Simulation summary

| Compound | Space group | Theory | net spin moment [μ_B/atom] |
|---|---|---|---|
| monoclinic CdFeMo₂O₈ (cadmium iron molybdenum oxide) | P2 | r2SCAN | 0.00 |
| hexagonal LaRuI (lanthanum ruthenium iodide) | P6₃/mmc | r2SCAN+rVV10 | 0.17 |
| hexagonal Li₁₃Cu₂N₅ (lithium copper nitride) | P6/mmm | r2SCAN | 0.00 |
| orthorhombic SrMgSi (strontium magnesium silicide) | Pnma | PBE | 0.00 |